Calculations on α-CO (P213) (-3.6% uniaxial strain along [001], other dimensions held) with DFT-LDA (remark: doubtful: the cells may differ in a second way, such as a distortion that only some of them made, so their differences needn't come from the stated change) yield a theoretical VBM–CBM gap of 5.50 eV.
Calculations on CsNa2P (R3m) with HSE yield a theoretical VBM–CBM gap of 0.59 eV.
Calculations on Ag4Ga4S6SeTe (P1) with SCAN0 yield a theoretical VBM–CBM gap of 2.82 eV.
Calculations on GePdTi (Pnma) with GGA-PBEsol yield a theoretical VBM–CBM gap of 0.00 eV.